Within r²SCAN+DMFT at 600 K with a fixed double counting, paramagnetic, with an assumed rate for phonons, FeZn in P4/mmm (double counting: fixed, bands: r2scan, kelvin: 600) is found to have an electrical resistivity at 600 K from dynamical mean-field theory of 111 micro-ohm cm and a thermopower S (DMFT, PM phase, 600 K) of -4 uV/K.